r²SCAN+rVV10 run on AgCs8Cu16Se32V7 (No. 1) finished: crystal density = 5.10 g cm⁻³, energy relative to competing phases = 30 meV atom⁻¹, cohesive energy of the solid = 3.84 eV atom⁻¹
r²SCAN+rVV10 run on CuPt-ordered AlAs2Ga (No. 160) finished: crystal density = 4.53 g cm⁻³, energy relative to competing phases = 3 meV atom⁻¹, cohesive energy of the solid = 3.74 eV atom⁻¹
r²SCAN+rVV10 run on LaRhI (P-3m1) finished: crystal density = 6.49 g cm⁻³, energy relative to competing phases = 4 meV atom⁻¹, cohesive energy of the solid = 5.04 eV atom⁻¹, N(EF) = 0.05 per eV per atom
DFT (r2SCAN) run on HfN4Ti2 (No. 63) finished: crystal density = 7.63 g cm⁻³, energy relative to competing phases = 26 meV atom⁻¹, cohesive energy of the solid = 6.73 eV atom⁻¹, N(EF) = 0.06 per eV per atom
DFT (r2SCAN) run on Y2MoO6 (P212121) finished: crystal density = 5.30 g cm⁻³, energy relative to competing phases = 37 meV atom⁻¹, cohesive energy of the solid = 6.61 eV atom⁻¹
r²SCAN+rVV10 run on ScTi (Pbcm), no spin finished: crystal density = 3.67 g cm⁻³, cohesive energy of the solid = 4.51 eV atom⁻¹, N(EF) = 1.061 per eV per atom
DFT (r2SCAN) run on MnPd5Sb (No. 123) finished: crystal density = 10.09 g cm⁻³, energy relative to competing phases = 8 meV atom⁻¹, cohesive energy of the solid = 4.18 eV atom⁻¹, N(EF) = 0.26 per eV per atom
DFT (r2SCAN) run on Cu7Ag (Pmmm) finished: crystal density = 9.39 g cm⁻³, energy relative to competing phases = 50 meV atom⁻¹, cohesive energy of the solid = 3.72 eV atom⁻¹, N(EF) = 0.27 per eV per atom
r²SCAN+rVV10 run on BIrMg (No. 180) finished: crystal density = 10.03 g cm⁻³, energy relative to competing phases = -4 meV atom⁻¹, cohesive energy of the solid = 5.71 eV atom⁻¹, N(EF) = 0.24 per eV per atom
DFT (r2SCAN) run on Ba5Ga4Se10 (C2) finished: crystal density = 5.05 g cm⁻³, energy relative to competing phases = 42 meV atom⁻¹, cohesive energy of the solid = 4.05 eV atom⁻¹
DFT (PBEsol) run on BaNi3Si2 (No. 194) finished: crystal density = 6.24 g cm⁻³, energy relative to competing phases = 43 meV atom⁻¹, N(EF) = 0.64 per eV per atom
DFT (r2SCAN) run on As3H3O9Sc2 (No. 62) finished: crystal density = 3.52 g cm⁻³, energy relative to competing phases = 243 meV atom⁻¹, cohesive energy of the solid = 4.63 eV atom⁻¹
DFT (r2SCAN) run on Ag2HgSe4Si (No. 121) finished: crystal density = 6.11 g cm⁻³, energy relative to competing phases = 15 meV atom⁻¹, cohesive energy of the solid = 2.94 eV atom⁻¹
DFT (r2SCAN) run on CsGdMgTe3 (No. 63) finished: crystal density = 4.96 g cm⁻³, energy relative to competing phases = -12 meV atom⁻¹, cohesive energy of the solid = 3.67 eV atom⁻¹
DFT (r2SCAN) run on rhombohedral CuS4Ti2 finished: crystal density = 3.87 g cm⁻³, energy relative to competing phases = 22 meV atom⁻¹, cohesive energy of the solid = 4.92 eV atom⁻¹, N(EF) = 0.41 per eV per atom
DFT (r2SCAN) run on BiO5RbSr2 (No. 62) finished: crystal density = 5.74 g cm⁻³, energy relative to competing phases = 28 meV atom⁻¹, cohesive energy of the solid = 4.38 eV atom⁻¹